## orthorhombic yttrium scandium sulfide (YScS$_3$) [Pnma], (100)-oriented surface, 2 S termination above Y
DFT (r2SCAN) results
outward relaxation of surface S atoms relative to the slab center: -0.20 Å

## tetragonal Al$_2$TeSe$_2$ [I4$_1$md], N incorporated on the Te sublattice
r²SCAN+rVV10 with HSE06 band edges results
(0/-) thermodynamic transition level above the valence band edge: 1.05 eV
(0/-) thermodynamic transition level below the conduction band edge: 2.23 eV

## InSe2 [C2/m]
r²SCAN+rVV10 results
volume: 26.1 Å³ per atom

## orthorhombic K$_2$SnCl$_4$·H$_2$O [Pnma], (001)-oriented surface, 2 Cl termination above 2 K, from the bulk band edges
hybrid DFT (HSE06) results
ionization potential: 6.49 eV

## hexagonal intermetallic CaZnSn [P6$_3$mc], (10$\bar{1}$2)-oriented surface, Zn termination above Sn and 2 Ca and, on the other side, Sn termination above Zn and 2 Ca
DFT (r2SCAN) results
avg. surface energy γ$_s$: 0.85 J/m2
mean direction-averaged surface stress (tensile positive): 0.6 N/m

## tetragonal Sr$_3$GeO$_5$ [P4/ncc], Li incorporated on the Sr sublattice, site 8f at 0.06 0.94 0.25, in the growth that favours it most
r²SCAN with HSE06 band edges results
remark: further charges may be stable
defect formation energy at mid-gap: 0.40 eV

## tetragonal strontium gallium oxide (Sr$_3$Ga$_2$O$_6$) [I4/mmm], O interstitial
r²SCAN with HSE06 band edges results
remark: further charges may be stable
spectral width of the emission at T = 300 K (e⁻ capture, initial q = -1): 0.61 eV

## monoclinic CdPSe$_2$S [C2/m]
hybrid DFT (HSE06) results
computed band gap energy E$_g$ of the free-standing monolayer: 2.60 eV

## trigonal GeO$_2$ [P3$_1$21], Cl interstitial migration, α-quartz, -1 charge state
DFT (r2SCAN) results
[0 0 1] migration barrier: 0.15 eV
upper-bound migration barrier for 3D percolation: 0.59 eV

## cubic Sc$_2$O$_3$ [Ia$\bar{3}$], F–F complex ($\mathrm{F_{O}}$–$\mathrm{F_{O}}$)
hybrid DFT (HSE06) results
metastable (2+/+) thermodynamic transition level above the valence band edge: 5.02 eV
metastable (2+/+) thermodynamic transition level below the conduction band edge: 0.68 eV
metastable (+/0) thermodynamic transition level above the valence band edge: 5.00 eV
metastable (+/0) thermodynamic transition level below the conduction band edge: 0.70 eV

## triclinic C$_3$H$_8$Cl$_5$N$_2$NaO$_2$Os [P$\bar{1}$], (100)-oriented surface, Cl (out of H$_2$ClO) termination above H$_2$O (out of H$_2$ClO) and Cl, from the bulk band edges
r²SCAN+rVV10 results
electron affinity: 5.41 eV

## RbBe2P3O10 [C2/c], O vacancy, site 8f at 0.2 0.12 0.6
r²SCAN with HSE06 band edges results
remark: further charges may be stable
0–0 transition energy for electron capture starting from charge state +2: 5.15 eV
relaxation energy E$_{rel}$ (electron capture, initial charge +2): 4.33 eV
average phonon energy for electron capture in charge state +2: 15 meV
Huang–Rhys factor (lower bound) for electron capture in the +2 charge state: 291.1
classical nonradiative multiphonon (NMP) barrier for electron capture in charge state +2: 0.04 eV

## Ta2S [Pbcm], neutral Ta vacancy, site 8e at 0.1 0.6 0.59, Ta-rich
DFT (r2SCAN) results
ΔE$_f$: 2.62 eV

## Mg2GaVN4 [Pmn21], (100) surface, ending in half a plane of Mg2N2 over GaVN2, Mg2N2 and GaVN2, from the bulk band edges
DFT (r2SCAN) results
ionization potential: 4.82 eV

## anti-CdCl2-type Y$_2$C, dilute solid solution of iron
r²SCAN+rVV10 results
remark: it replaces Y
ΔH$_{sol}$ at saturation: 1.83 eV
volume change: -12.0 Å³ per solute atom
impurity moment μ$_{imp}$: -3.0 μB

## monoclinic lanthanum holmium sulfide (LaHo$_3$S$_6$) [P2$_1$/m], neutral vacancy on the S sublattice, site 2e at 0.48 0.25 0.11, S-rich
DFT (r2SCAN) results
defect formation energy (no ionic relaxation): 4.37 eV
change in total magnetization ΔM (4f moments not counted): 0.0 μB

## monoclinic HfO2 [P21/c], Nb on Hf's site next to a vacancy of Hf
DFT (r2SCAN) results
remark: the host may rearrange around Nb_Hf–v_Hf(+1); Nb_Hf–v_Hf can rearrange into a lower defect; the host may rearrange around v_Hf(0)
association energy (positive means attraction) for ($\mathrm{Nb_{Hf}}$–$\mathrm{V_{Hf}}$)$^{+}$ from $\mathrm{Nb_{Hf}}^{+}$ + $\mathrm{V_{Hf}}^{0}$: 0.35 eV

## orthorhombic potassium calcium bromide (KCaBr$_3$) [Pnma], (010)-oriented surface, a half-occupied layer of KBr termination above Br
r²SCAN+rVV10 results
surface energy γ: 0.41 J/m2

## γ-GaSe, I incorporated on the Se sublattice, site 3a at 0 0 0.29
r²SCAN+rVV10 with HSE06 band edges results
PL FWHM (300 K, hole capture, initial charge 0): 0.47 eV

## Mg2CdSeS2 [Cmc21], (100) surface, ending in CdSe over MgS, from the bulk band edges
r²SCAN+rVV10 results
ionization potential: 6.83 eV

## ZrSiO4 [I41/amd], interstitial Zr
r²SCAN with HSE06 band edges results
unpaired electron number in the q = -2 state: 0.00

## La3Pt2Si2N3 [I4/mmm], (112) surface, ending in Si over LaN
DFT (r2SCAN) results
outward relaxation of surface Si atoms relative to the slab center: 0.03 Å

## GdPtSb [F-43m], (111) surface, ending in Sb over Pt, from the bulk band edges
DFT (r2SCAN) results
ionization potential: 4.96 eV

## monoclinic hafnium zirconium oxide (HfZrO$_4$) [Pc], W–Sc complex ($\mathrm{W_{Hf}}$–$\mathrm{Sc_{Hf}}$), an ordered alloy
hybrid DFT (HSE06) results
remark: the host may rearrange around Sc_Hf(+1)
association energy (positive means attraction) for Fermi level at the host's own trapped hole's level: 0.01 eV